Calculated properties

Fe5Pt4Pd (P4/mmm)
functional: DFT-r2SCAN
mean atomic volume: 14 Å^3/atom

Rb2AgTaS4 (Fddd)
functional: PET-OMAD-S (machine-learned potential)
heat of formation: -1.0 eV atom⁻¹

YRh3P (I4mm)
functional: DFT-r2SCAN
density of states within about 0.2 eV of the Fermi energy: 0.480 states/eV per atom

Sc2MnFeCGe2 (0 1 0) surface (Cm), 5.5 Å thick film
functional: DFT-r2SCAN
net spin moment: 0.7 μ_B/atom

Mg2CoCu3O6 (Pm)
functional: DFT-r2SCAN
density of states within about 0.4 eV of the Fermi energy: 0.249 states/eV per atom
spin polarization ratio near the Fermi energy: -26.49 %
highest spin moment of any atom: 2.451 μ_B

FeCoNi2 (P-3m1), (11-20) surface, 6.2 Å film
functional: r2SCAN+rVV10
net spin moment: 1.6 μ_B/atom

La3PdAl3Si2 (P31m), neutral nitrogen at an interstitial site (N_i), 27-atom host supercell, chemical potentials taken from the elemental phases
functional: PET-OMat-S (machine-learned potential)
formation energy: -1.5 eV

Fe12PtPd3 (Im-3m), gold replacing palladium (AuPd), site fraction 1/6
functional: OFR2
remark: doubtful: it includes the strain energy of another functional's geometry
substitution energy E_sub: 0.2 eV

BaZnGa (11-20) surface (P6_3/mmc), 10.9 Å thick film
functional: DFT-PBEsol
surface energy: 0.7 J/m²

TaIr3 (R-3m), (0001) surface, 11.1 Å film
functional: DFT-r2SCAN
surface energy: 2.8 J/m²

fluorite-type PtSn2 (Fm-3m), lutetium replacing tin (LuSn), site fraction 1/16
functional: DFT-PBEsol
density of states within about 0.4 eV of the Fermi energy: 0.357 states/eV per atom

TaPd (P4/nmm), (100) surface, 4.9 Å film
functional: rVV10
density of states within about 0.2 eV of the Fermi energy: 0.961 states/eV per atom

Zr3TaTe8 (R-3m), nanosheet, number of layers: 1
functional: rVV10
remark: doubtful
density of states within about 0.2 eV of the Fermi energy: 0.403 states/eV per atom

ZrAuAl2 (P4/mmm), zinc replacing aluminum (ZnAl), site fraction 1/16
functional: DFT-HSE06
density of states within about 0.4 eV of the Fermi energy: 0.338 states/eV per atom

FeAsO4 (ferric arsenate) (C2), manganese replacing iron (MnFe), site fraction 1/4
functional: SCAN+rVV10
remark: doubtful: it includes the strain energy of another functional's geometry
substitution energy E_sub: -0.7 eV

YSc2Ag3S6 (P31m)
functional: SCAN+rVV10
heat of formation: -1.5 eV atom⁻¹